{"compound": "PtTiNb2S8", "space_group": "P3m1, no. 156", "system": "W incorporated on the Nb sublattice (site 2 of 2), 1 in 8", "method": "EV93", "D(E) averaged from about 0.4 eV below to about 0.4 eV above E_F [states/eV per atom]": 0.357}
{"compound": "Mg3Pd5AuZn3", "space_group": "Imm2", "method": "DFT (PBEsol)", "D(E) averaged from about 0.4 eV below to about 0.4 eV above E_F [states/eV per atom]": 0.263, "modulus of rigidity (Hill average) [GPa]": 56.33, "Young's modulus (Voigt–Reuss–Hill average) [GPa]": 147.9, "maximum zone-centre phonon frequency ω_max of the modelled cell [1/cm]": 291.3, "ν_H": 0.313, "polycrystalline P-wave velocity [km s⁻¹]": 4.699}
{"compound": "ScIr2As2", "space_group": "Fmmm", "method": "DFT (PBEsol)", "D(E) averaged from about 0.4 eV below to about 0.4 eV above E_F [states/eV per atom]": 0.569}
{"compound": "Heusler ScCu2Ga", "space_group": "Fm-3m, no. 225", "method": "r2SCAN+D3(BJ)", "D(E) averaged from about 0.4 eV below to about 0.4 eV above E_F [states/eV per atom]": 0.322}
{"compound": "Ba2Mg6Ge3", "space_group": "P-62m, no. 189", "method": "LAK", "D(E) averaged from about 0.4 eV below to about 0.4 eV above E_F [states/eV per atom]": 0.330}
{"compound": "SrIr2Si2", "space_group": "I4/mmm, no. 139", "method": "hybrid DFT (HSE06)", "D(E) averaged from about 0.4 eV below to about 0.4 eV above E_F [states/eV per atom]": 0.221}
{"compound": "Zr2AuAl2", "space_group": "P4/mbm", "system": "Pd substituting for Au, 1 in 8", "method": "hybrid DFT (HSE06)", "D(E) averaged from about 0.4 eV below to about 0.4 eV above E_F [states/eV per atom]": 0.298}
{"compound": "MnCu2Ga", "space_group": "P4/mmm", "system": "neutral Cu-on-Ga antisite, 32-atom cell", "method": "DFT (LDA)", "D(E) averaged from about 0.4 eV below to about 0.4 eV above E_F [states/eV per atom]": 0.526, "spin polarization near E_F [%]": -4.11, "net spin magnetic moment per cell [μB]": 0.914, "largest local spin magnetic moment μ_spin [μB]": 3.198}
{"compound": "Hf2TiCN2", "space_group": "P-3m1, no. 164", "system": "Nb incorporated on the Hf sublattice, 1 in 8", "method": "DFT (PBEsol)", "D(E) averaged from about 0.4 eV below to about 0.4 eV above E_F [states/eV per atom]": 0.339}
{"compound": "TaAg2Pt2", "space_group": "Cm", "method": "DFT (r2SCAN)", "D(E) averaged from about 0.4 eV below to about 0.4 eV above E_F [states/eV per atom]": 0.357, "modulus of rigidity (Hill average) [GPa]": 72.83, "Young's modulus (Voigt–Reuss–Hill average) [GPa]": 193.6, "TaAg4–TaPt4 mixing energy (I4/m endmembers as reference) [meV/atom]": -168.8, "ν_H": 0.329, "polycrystalline P-wave velocity [km s⁻¹]": 4.214}
{"compound": "Hf5Si4", "space_group": "P-31m, no. 162", "system": "neutral O interstitial defect, 54-atom cell", "method": "HSE12s", "D(E) averaged from about 0.4 eV below to about 0.4 eV above E_F [states/eV per atom]": 0.351}
{"compound": "Fe3PtNi4", "space_group": "I4/mmm, no. 139", "system": "Co incorporated on the Pt sublattice, 1 in 4", "method": "r2SCAN-L", "D(E) averaged from about 0.4 eV below to about 0.4 eV above E_F [states/eV per atom]": 0.699, "spin polarization near E_F [%]": -57.27, "net spin magnetic moment per cell [μB]": 47.52, "largest local spin magnetic moment μ_spin [μB]": 2.861}
{"compound": "YAlSn2", "space_group": "P4/mmm, no. 123", "system": "neutral Sn monovacancy, 32-atom cell", "method": "AM05", "D(E) averaged from about 0.4 eV below to about 0.4 eV above E_F [states/eV per atom]": 0.483}
{"compound": "Y3Pd12Ag", "space_group": "P4/mmm, no. 123", "system": "neutral Y monovacancy (site 2 of 2), 32-atom cell", "method": "DFT (PBEsol)", "D(E) averaged from about 0.4 eV below to about 0.4 eV above E_F [states/eV per atom]": 0.811}
{"compound": "TaPt2SSe5", "space_group": "P3m1, no. 156", "system": "neutral Ta interstitial, 36-atom cell", "method": "DFT (LDA)", "D(E) averaged from about 0.4 eV below to about 0.4 eV above E_F [states/eV per atom]": 0.393}
{"compound": "VHfNbC3", "space_group": "P3m1, no. 156", "system": "neutral Hf monovacancy, 24-atom cell", "method": "optPBE-vdW", "D(E) averaged from about 0.4 eV below to about 0.4 eV above E_F [states/eV per atom]": 0.366}
{"compound": "Cu2ZnGeS2Te2", "space_group": "Fmm2, no. 42", "method": "r2SCAN+SOC", "D(E) averaged from about 0.4 eV below to about 0.4 eV above E_F [states/eV per atom]": 0.113}
{"compound": "W2Pt3Pd", "space_group": "Pmm2", "method": "r2SCAN+D3(BJ)", "D(E) averaged from about 0.4 eV below to about 0.4 eV above E_F [states/eV per atom]": 0.503}
{"compound": "Al4HfZr2C6", "space_group": "R-3m, no. 166", "system": "neutral Al antisite on the Hf site, 52-atom cell", "method": "optPBE-vdW", "D(E) averaged from about 0.4 eV below to about 0.4 eV above E_F [states/eV per atom]": 0.195}
{"compound": "La5Ru2Zn", "space_group": "Fmmm, no. 69", "method": "DFT (r2SCAN)", "D(E) averaged from about 0.4 eV below to about 0.4 eV above E_F [states/eV per atom]": 0.926}
{"compound": "W7Mo", "space_group": "R-3m, no. 166", "system": "neutral Mo monovacancy, 32-atom cell", "method": "hybrid DFT (HSE06)", "remark": "doubtful", "D(E) averaged from about 0.4 eV below to about 0.4 eV above E_F [states/eV per atom]": 0.331}
{"compound": "Ti2PdCu2", "space_group": "P4/nmm", "system": "neutral Ti vacancy (10-fold site), 40-atom cell", "method": "GAM", "D(E) averaged from about 0.4 eV below to about 0.4 eV above E_F [states/eV per atom]": 0.691}
{"compound": "Sr3PtSn3", "space_group": "P-1, no. 2", "system": "Ge incorporated on the Sn sublattice (next to 1 Pt and 1 Sn), 1 in 12", "method": "hybrid DFT (HSE06)", "D(E) averaged from about 0.4 eV below to about 0.4 eV above E_F [states/eV per atom]": 0.342}
{"compound": "ScRu2Ga2", "space_group": "P4/mbm, no. 127", "system": "neutral Sc monovacancy, 30-atom cell", "method": "EV93", "D(E) averaged from about 0.4 eV below to about 0.4 eV above E_F [states/eV per atom]": 0.469}
{"compound": "BaRh2Zn2", "space_group": "I4/mmm, no. 139", "method": "BEEF-vdW", "D(E) averaged from about 0.4 eV below to about 0.4 eV above E_F [states/eV per atom]": 0.510}
{"compound": "Sr3Pd8Au", "space_group": "C2/m, no. 12", "system": "neutral Sr monovacancy (16-fold site), 36-atom cell", "method": "hybrid DFT (HSE06)", "D(E) averaged from about 0.4 eV below to about 0.4 eV above E_F [states/eV per atom]": 0.478}
{"compound": "Zr3Ti2O5", "space_group": "C2/m", "method": "DFT (r2SCAN)", "remark": "doubtful: the average over energy may be far from the value at the Fermi level itself, and can even change the other way", "D(E) averaged from about 0.4 eV below to about 0.4 eV above E_F [states/eV per atom]": 0.387}
{"compound": "MgSc2Ru4Al", "space_group": "P4/mmm", "system": "neutral Mg vacancy, 32-atom cell", "method": "hybrid DFT (HSE06)", "D(E) averaged from about 0.4 eV below to about 0.4 eV above E_F [states/eV per atom]": 0.744}
{"compound": "Ga5NAs4", "space_group": "Imm2, no. 44", "system": "neutral As antisite on the Ga site (next to 4 As), 30-atom cell", "method": "DFT (r2SCAN)", "D(E) averaged from about 0.4 eV below to about 0.4 eV above E_F [states/eV per atom]": 0.123}
{"compound": "Al4NPAs2", "space_group": "Pmm2, no. 25", "system": "neutral As antisite on the Al site (next to 1 N), 32-atom cell", "method": "HSE12", "D(E) averaged from about 0.4 eV below to about 0.4 eV above E_F [states/eV per atom]": 0.002}
{"compound": "Au5InGe", "space_group": "P4/mmm, no. 123", "system": "Zn incorporated on the In sublattice, 1 in 4", "method": "DFT (PBEsol)", "D(E) averaged from about 0.4 eV below to about 0.4 eV above E_F [states/eV per atom]": 0.317}
{"compound": "Sc3RhPt3", "space_group": "R-3", "system": "Fe substituting for Rh (14-fold site), 1 in 4", "method": "HSE12s", "D(E) averaged from about 0.4 eV below to about 0.4 eV above E_F [states/eV per atom]": 0.448, "spin polarization near E_F [%]": -1.15, "net spin magnetic moment per cell [μB]": 3.812, "largest local spin magnetic moment μ_spin [μB]": 3.768}